{"compound": "Ca2Ga2O9Sn2", "space_group": "Pbcn", "method": "DFT (r2SCAN)", "mean net atomic charge of Ca from Bader analysis [e]": 1.62, "mean net atomic charge of Ga from Bader analysis [e]": 1.93, "mean net atomic charge of Sn from Bader analysis [e]": 2.55, "mean net atomic charge of O from Bader analysis [e]": -1.35}
{"compound": "AuCl2H3Rb6", "space_group": "C2/m", "method": "r2SCAN+rVV10", "mean net atomic charge of Rb from Bader analysis [e]": 0.80, "mean net atomic charge of Au from Bader analysis [e]": -0.78, "mean net atomic charge of H from Bader analysis [e]": -0.77, "mean net atomic charge of Cl from Bader analysis [e]": -0.85}
{"compound": "BrIO2U2", "space_group": "P4mm", "method": "r2SCAN+rVV10", "mean net atomic charge of U from Bader analysis [e]": 2.07, "mean net atomic charge of O from Bader analysis [e]": -1.36, "mean net atomic charge of I from Bader analysis [e]": -0.68, "mean net atomic charge of Br from Bader analysis [e]": -0.75}
{"compound": "CuIn4MnS8", "space_group": "R3m", "method": "DFT (r2SCAN)", "mean net atomic charge of Cu from Bader analysis [e]": 0.63, "mean net atomic charge of Mn from Bader analysis [e]": 1.34, "mean net atomic charge of In from Bader analysis [e]": 1.43, "mean net atomic charge of S from Bader analysis [e]": -0.96}
{"compound": "Cu2SnZr2", "space_group": "P4/mbm", "method": "DFT (r2SCAN)", "mean net atomic charge of Zr from Bader analysis [e]": 1.45, "mean net atomic charge of Cu from Bader analysis [e]": -1.10, "mean net atomic charge of Sn from Bader analysis [e]": -0.70}
{"compound": "CdP4Si2Zn", "space_group": "I-4", "method": "DFT (r2SCAN)", "mean net atomic charge of Cd from Bader analysis [e]": 0.62, "mean net atomic charge of Zn from Bader analysis [e]": 0.69, "mean net atomic charge of Si from Bader analysis [e]": 2.12, "mean net atomic charge of P from Bader analysis [e]": -1.39}
{"compound": "GaMgZn11", "space_group": "C2/m", "method": "DFT (r2SCAN)", "mean net atomic charge of Mg from Bader analysis [e]": 1.62, "mean net atomic charge of Zn from Bader analysis [e]": -0.12, "mean net atomic charge of Ga from Bader analysis [e]": -0.26}
{"compound": "CsP2RbYb2", "space_group": "P4mm", "method": "r2SCAN+rVV10", "mean net atomic charge of Cs from Bader analysis [e]": 0.63, "mean net atomic charge of Rb from Bader analysis [e]": 0.71, "mean net atomic charge of Yb from Bader analysis [e]": 1.32, "mean net atomic charge of P from Bader analysis [e]": -1.99}